Simulation summary

At the r2SCAN meta-GGA level, the neutral V_Co defect in monoclinic Ca2CoWO6 (space group P21/c, #14) (40-atom cell) shows a net spin magnetic moment per cell of 11 μ_B and a largest atomic spin magnetic moment of 3.001 μ_B. At the HISS level, the monoclinic PtSbAs (001) surface (space group P21/c, #14) (6.3 Å film) shows a workfunction of 5.15 eV. According to r2SCAN meta-GGA, a neutral Cu-on-Al antisite (next to 4 Al, 6 Cu and 2 Zr) in ZrCu7Al5 (space group C2) (26-atom cell) has an avg. 1NN radial relaxation around the defect (+ outward, − inward) of -0.032 Å and a largest displacement of a host atom of 0.101 Å. According to DFT-LDA, tetragonal Fe7Co5Ni2 (space group P4/mmm, #123) has an electronic DOS in a window of about ±0.4 eV centered on the Fermi energy of 1.226 states/eV per atom, an electron spin polarization in an energy window around EF of -72.27 % and a largest atomic spin magnetic moment of 2.662 μ_B. At the DFT (PBEsol) level, Sr substituting for Ba (next to 8 As and 6 Pd) in Ba2Pd3As3 (space group Immm) (1 in 8) shows a ΔE_sub of -0.02 eV. According to r2SCAN+D3(BJ), monoclinic Bi8TeSe3S2 (space group Pm, #6) has a heat of formation of -0.30 eV/atom. According to HSE12, Mo substituting for V in VRuGa (space group I4mm) (1 in 9) has an electronic DOS in a window of about ±0.4 eV centered on the Fermi energy of 0.301 states/eV per atom. At the DFT-LDA level, the Ca_V defect in orthorhombic Zn3V2O8 (space group Cmce, #64) (1 in 4) (remark: doubtful: it includes the strain energy of another functional's geometry) shows a ΔE_sub of 6.13 eV. At the AM05 level, the neutral V_Ag defect (next to 9 Ag, 2 Ca and 1 Zn) in triclinic CaAg11Zn (space group P-1, #2) (26-atom cell, from the pure elements) (remark: doubtful: it includes the strain energy of another functional's geometry) shows a formation enthalpy of 1.32 eV. At the AM05 level, Na3Sr2CaSb2Bi (space group Amm2) (remark: doubtful: it includes the strain energy of another functional's geometry) shows a heat of formation of -0.82 eV/atom. According to optB88-vdW, the neutral V_O defect in a sheet of CaO4Cl2 (28-atom cell, from the pure elements) has a formation enthalpy of 0.28 eV. At the MACE-MPA-0 (machine-learned potential) level, Sc7Co2Se2 (space group Imm2) shows a volume of 19.7 Å^3/atom. At the r2SCAN meta-GGA level, the neutral V_As defect in orthorhombic Al4NPAs2 (space group Pmm2, #25) (32-atom cell, from the pure elements) shows a formation enthalpy of 3.07 eV. According to r2SCAN meta-GGA, the Co_Fe defect (14-fold site) in tetragonal Fe4Al3B2 (space group P4/mmm, #123) (1 in 16) has a lattice parameter along the a axis of 8.017 Å, a cell parameter along the c axis of 2.763 Å, an average distance from the dopant site to its 2 nearest neighbors of 2.004 Å and a change in cell volume per atom of -0.138 %. According to DFT (PBEsol), rhombohedral La8P3NS3 (space group R-3m, #166) has a volume of 26.4 Å^3/atom. At the r2SCAN+rVV10 level, the (001) surface of CuCo2As2O8 (space group P-1) (6.2 Å film) shows a surface energy of 0.56 J/m^2. According to r2SCAN+SOC, the tetragonal BaIr2BAs (100) surface (space group I4mm, #107) (6.0 Å film) has a workfunction of 4.02 eV. According to SevenNet-l3i5 (machine-learned potential), trigonal HfNb7C6Si2 (space group P3m1, #156) has a c44 of 132.3 GPa and a Poisson's ratio (Hill) of 0.279. At the DFT (PBEsol) level, the neutral V_C defect in hexagonal Sc4SnC2Se (space group P-6m2, #187) (32-atom cell) shows an electronic DOS in a window of about ±0.4 eV centered on the Fermi energy of 0.363 states/eV per atom. At the r2SCAN meta-GGA level, monoclinic InGaS2 (space group C2/c, #15) shows a heat of formation of -0.67 eV/atom. According to DFT (PBEsol), the monoclinic HgZn2S3 (110) surface (space group P21, #4) (3.8 Å film) has a surface energy of 0.29 J/m^2. According to DFT (PBEsol), LaGa2Al4 (space group Cmmm) has a heat of formation of -0.30 eV/atom. At the DFT (PBEsol) level, Se substituting for S (4-fold site) in MgTi4S8 (space group R-3m) (3.12% Se) shows an electronic DOS in a window of about ±0.4 eV centered on the Fermi energy of 0.436 states/eV per atom. According to MACE-MPA-0 (machine-learned potential), the neutral V_Cu defect in tetragonal CuInSn2 (space group P4/mmm, #123) (32-atom cell, from the pure elements) has a formation enthalpy of -0.17 eV.